AgCu2PS4 in Pmn21, Mn substituting for P, 1 in 4 | r2SCAN+rVV10 | ΔE_sub -0.45 eV
HfNb3C4 in Cmmm, Ta_Nb center (site 1 of 2), 1 in every 12 substituted | r2SCAN+D3(BJ) | ΔE_sub -0.18 eV
InCr3VTe8 in R3m, Vac_Te× center (next to 2 Cr, 1 In and 1 V), 26-atom simulation cell | HSE06 | cell spin magnetic moment 20.24 μ_B | largest single-site spin moment (m_max) 3.513 μ_B
Mn2CoAl in F-43m, vanadium replacing Mn (next to 4 Co and 4 Mn), 1 in every 16 substituted | vdW-DF2 (remark: doubtful) | cell spin magnetic moment 14 μ_B | largest single-site spin moment (m_max) 2.743 μ_B
GaAl6PAs6 in R3m, P_i× center, 42-atom cell, chemical potentials of the pure elements | HSE06 (remark: doubtful: it includes the strain energy of another functional's geometry) | defect formation energy 2.99 eV
GeSb2Te4 in R3m, Fe_Ge center, 1 in every 4 substituted | HSE06 | computed width of the largest electronic gap close to EF 0.300 eV | computed gap between the highest occupied and lowest unoccupied levels 0.300 eV
MgRhCo2C in P4/mmm | LDA | N(E) within ~0.4 eV of EF 0.956 states/eV per atom | spin polarization P close to the Fermi level -16.26 % | largest single-site spin moment (m_max) 0.227 μ_B
Mo3Si4Ge2 in C2 | HSE03 | computed band gap Eg 0.31 eV
Ra2PdO3 (001) in Immm, d_slab = 13.5 Å | HSE12s (remark: doubtful: this k-mesh is coarse for a metal) | ionisation energy 3.14 eV
YPdGe2 in P21/m, (110) surface, 8.6 Å film | r2SCAN | N(E) within ~0.2 eV of EF 0.425 states/eV per atom
CoNi2Si6 (100) in C2/m, d_slab = 7.6 Å | PBEsol | γ_surf 1.62 J/m²
Pb5SSe3Te (010) in Cm, d_slab = 6.5 Å | HSE06 | computed band gap Eg 1.13 eV
Rb4K4Ag4AsP3 in Cm | CAM-B3LYP | computed band gap Eg 4.24 eV
WCr (001) in Imma, d_slab = 12.8 Å | BLYP | work function Φ 4.10 eV
Mg3Pb4S3Se4 in Cm, As_Se center (site 4 of 4), 1 in every 12 substituted | r2SCANh (remark: doubtful) | cell spin magnetic moment 0.500 μ_B | largest single-site spin moment (m_max) 0.147 μ_B
ZnGaNO (010) in Pmc21, d_slab = 5.6 Å | r2SCAN | γ_surf 1.40 J/m²